Task: estimate the r2SCAN on HSE06 geometries result for the Hf–O complex (HfAl–ON) in AlN (aluminum nitride) (charge +1, spin 1/2, about C1 symmetry, nucleus: N with 4 Al at 1.88 to 1.90 Å, 3.61 Å from the atom with the most spin).
Answer: net spin on the atom (in its Voronoi cell) 0.059 electrons